Ti5Mn4Co in P4/mmm was studied in PET-OMat-S (machine-learned potential) (remark: without LO-TO splitting), where its highest zone-center phonon frequency equals 312 cm-1.